Q: What does PBE0-D3(BJ) give for the gas-phase reaction BiH2(NEt2) → BiH2 + NEt2?
A: The Bi-L bond length in the reactant (L = leaving ligand, bound through N) is 2.140 Å, the Wiberg-Mayer bond order to the leaving group (total) is 0.87, the relaxed force constant of the bond that breaks is 212 N/m, the Bader charge of the leaving ligand in the reactant is -0.45 e and the De (frozen fragment geometries) is 188 kJ/mol.

Q: What does PBE0-D3(BJ) give for the gas-phase reaction BiCl2(hmds) → BiCl2 + hmds (hmds: bis(trimethylsilyl)amido)?
A: The Bi-L bond length in the reactant (L = leaving ligand, bound through N) is 2.106 Å, the Wiberg-Mayer bond order to the leaving group (total) is 0.89, the relaxed force constant of the bond that breaks is 251 N/m, the Bader charge of the leaving ligand in the reactant is -0.44 e and the De (frozen fragment geometries) is 299 kJ/mol.

Q: What does PBE0-D3(BJ) give for the gas-phase reaction BiH2(NiPr2) → BiH2 + NiPr2?
A: The Bi-L bond length in the reactant (L = leaving ligand, bound through N) is 2.136 Å, the Wiberg-Mayer bond order to the leaving group (total) is 0.87, the relaxed force constant of the bond that breaks is 213 N/m, the Bader charge of the leaving ligand in the reactant is -0.46 e and the De (frozen fragment geometries) is 188 kJ/mol.

Task: estimate the PBE0-D3(BJ) result for the gas-phase reaction BiCl2(NHtBu) → BiCl2 + NHtBu.
Answer: Bi-L bond length in the reactant (L = leaving ligand, bound through N) 2.090 Å, Wiberg-Mayer bond order to the leaving group (total) 0.94, relaxed force constant of the bond that breaks 250 N/m, Bader charge of the leaving ligand in the reactant -0.41 e and De (frozen fragment geometries) 247 kJ/mol

Task: estimate the PBE0-D3(BJ) result for the gas-phase reaction Bi(NCO)3 → Bi(NCO)2 + NCO.
Answer: Bi-L bond length in the reactant (L = leaving ligand, bound through N) 2.124 Å, Wiberg-Mayer bond order to the leaving group (total) 0.72, relaxed force constant of the bond that breaks 216 N/m, Bader charge of the leaving ligand in the reactant -0.59 e and De (frozen fragment geometries) 321 kJ/mol

Task: estimate the PBE0-D3(BJ) result for the gas-phase reaction Bi(NHMe)3 → Bi(NHMe)2 + NHMe.
Answer: Bi-L bond length in the reactant (L = leaving ligand, bound through N) 2.134 Å, Wiberg-Mayer bond order to the leaving group (total) 0.84, relaxed force constant of the bond that breaks 217 N/m, Bader charge of the leaving ligand in the reactant -0.47 e and De (frozen fragment geometries) 240 kJ/mol